| Crystal | System | Method | Remark | Result |
|---|---|---|---|---|
| clean AlN(10-10) | reaction SiH4(g) → SiH3* + H* (dissociative adsorption; SiH3 goes to the Al atom and H to the N atom) at two top atoms that surface each other across a trough (bare Al and bare N), 1.23 nm² cell | ωB97M-V//r2SCAN+rVV10 | r2SCAN+rVV10 missed its lab check on barriers | Ea (relative to the adsorbed state) 0.83 eV; ETS relative to separated reactants 0.26 eV; reverse barrier height Eb,rev 1.80 eV |
| otherwise H-terminated 4H-SiC(0001) with bilayer steps | reaction H(g) + F* → HF(g) (abstraction by a radical) at a surface C atom at a step's edge, H adsorbed on a neighbouring C atom, 2.62 nm² slab cell | r2SCAN+rVV10 | this method missed its lab check on barriers; a barrierless path may exist | Ea (relative to the adsorbed state) 0.50 eV; ETS relative to separated reactants 0.43 eV; activation energy of the reverse reaction starting from the adsorbed products 2.49 eV; overall energy barrier including desorption (largest rise from any state to a later one) 0.50 eV |
| otherwise H-saturated Si(001)(2×1) containing rebonded SB steps | reaction SiH3Cl(g) → SiH3* + Cl* (dissociative adsorption) at two neighbouring rebonded atoms at a step's foot (bare Si and bare Si), surface supercell of 4.73 nm² | rev-vdW-DF2//r2SCAN+rVV10 | r2SCAN+rVV10 missed its lab check on barriers | Ea (relative to the adsorbed state) -0.01 eV; ETS relative to separated reactants -0.32 eV; reverse barrier height Eb,rev 2.25 eV; overall energy barrier (largest rise from any state to a later one) 0.00 eV |
| hydrogen-passivated Ge(100)-2×1 surface with one hydrogen atom on each dimer atom | etch step (*Ge)GeF3 + H2O(g) → *GeH + GeF3(OH)(g) (H2O breaking the last Ge-Ge back bond; once the site has reacted with 2 HF), in-plane cell area of 1.28 nm² | r2SCAN+rVV10 | this method missed its lab check on barriers | forward barrier from the adsorbed state 2.14 eV; TS energy relative to isolated reactants 1.77 eV |
| clean Ru(0001) | reaction Et2S → C2H5S* + C2H5* (Et2S = diethyl sulfide), supercell area of 1.01 nm² | optB88-vdW//r2SCAN+rVV10 | r2SCAN+rVV10 missed its lab check on barriers; a lower path may exist | activation energy Ea referenced to the adsorbed state 0.89 eV; ETS relative to the separated reactants -1.17 eV |
| clean TiN (100) facet | reaction [C4H7O]* + Ru(dmbd)(CO)3 → [C4H7O]Ru(dmbd)(CO)2* + CO (Ru(dmbd)(CO)3 = tricarbonyl(2,3-dimethylbutadiene)ruthenium) at a full inhibitor layer of butanal (bound by butanal → C4H7O* + ½ H2; 5.6 per nm²), less one molecule per cell,, supercell area of 1.78 nm² | optB88-vdW//r2SCAN+rVV10 | not checked against measurements; from a constrained structure, not a true saddle; its electronic state is in doubt | activation energy Ea referenced to the adsorbed state 3.77 eV |
| NH2/NH-terminated β-Si3N4(0001) (6.0 NH2 nm⁻², 6.0 NH nm⁻²) | reaction N-AlMe2* + NH3 → N-AlMe(NH2)* + CH4 (co-reactant's ligand exchange; following N-H* + AlMe3 → N-AlMe2* + CH4; the grafted Al is bonded to one N and two NH2 of the surface), surface supercell of 1.50 nm² | rev-vdW-DF2//r2SCAN+rVV10 | r2SCAN+rVV10 missed its lab check on barriers | Ea (relative to the adsorbed state) 1.60 eV; ETS relative to separated reactants 1.23 eV; activation energy of the reverse reaction starting from the adsorbed products 2.23 eV |
| (101) face of α-cristobalite (SiO2) bearing 4.9 single silanols (≡Si–OH) per square nanometre | reaction O-H* + NbF5 → O-NbF4* + HF (first ligand exchange), simulation cell of area 1.63 nm² | rev-vdW-DF2//r2SCAN+rVV10 | r2SCAN+rVV10 missed its lab check on barriers | forward barrier from the adsorbed state 0.63 eV; TS energy relative to isolated reactants -0.43 eV; Ea,rev (from adsorbed products) 0.48 eV; overall energy barrier including desorption (largest rise from any state to a subsequent one) 1.08 eV |
| otherwise clean GaN(10-10) | reaction CH3* + H* → CH4(g) (recombinative desorption) at two top atoms that surface each other across a trough (Ga-CH3 and N-H), 1.32 nm² cell | ωB97M-V//r2SCAN+rVV10 | r2SCAN+rVV10 missed its lab check on barriers | forward reaction barrier, Ea,fwd 1.74 eV; activation energy of the reverse reaction starting from the adsorbed products 0.84 eV |
| amorphous WO3 surface bearing 4.1 OH groups per square nanometer, a model of the native oxide on W metal | reaction O-H* + Ru(PhEt)(Et-chd) → O-Ru(Et-chd)(PhEt·H)* (Ru(PhEt)(Et-chd) = (1-ethyl-1,4-cyclohexadiene)(ethylbenzene)ruthenium), supercell area of 1.46 nm² | HSE06-D3(BJ)//r2SCAN+rVV10 | r2SCAN+rVV10 missed its lab check on barriers; a lower path may exist; an electron probably moves on adsorption; crowded by its periodic images; its electronic state is in doubt; may be too low, as electrons probably enter the slab's coarsely sampled conduction band; one patch of a glass that a learned potential made; the adsorbed molecule is an ion | activation energy Ea referenced to the adsorbed state 0.58 eV |
| LaF3(0001) slab | ligand transfer F* + Hacac → acac* + HF, which hands acac to a top La atom (originally bonded to 9 F), cell area 1.33 nm² | ωB97M-V//r2SCAN+rVV10 | r2SCAN+rVV10 missed its lab check on barriers; a higher saddle may lie on the way; a lower path may exist; other bonds change too | activation energy Ea, referenced to the adsorbed state 1.05 eV; transition state energy with respect to the separated reactants -0.32 eV; Ea,rev (from the adsorbed products) 0.14 eV |
| monoclinic ZrO2(-111) with a bridging hydroxyl coverage of 4.5 OH/nm² | reaction O-Hf(NMe2)3* + H2O → O-Hf(NMe2)2(OH)* + HNMe2 (co-reactant's ligand exchange; following O-H* + Hf(NMe2)4 → O-Hf(NMe2)3* + HNMe2; the grafted Hf is bonded to two O of the surface), surface supercell of 1.33 nm² | RPBE//r2SCAN+rVV10 | r2SCAN+rVV10 missed its lab check on barriers; the barrier may be largely the molecule's release from another site | Ea (relative to the adsorbed state) 1.14 eV; ETS relative to separated reactants 0.59 eV; activation energy of the reverse reaction starting from the adsorbed products 0.85 eV |